Computed values

Calculations on F-covered Al(100) at a coverage of 12.6 F atoms/nm², starting from the clean surface (surface unit cell of 1.27 nm²) with r2SCAN+rVV10 (remark: a rebuilt layer, which a real surface needn't reach; from a provisional projection) yield a mean ICOHP of the intact back bonds to Al before the modification (surface Al bonded to 1 F of the added atoms) of -1.99 eV and a mean ICOHP of the intact back bonds to Al after the modification (surface Al bonded to 1 F of the added atoms) of -1.88 eV.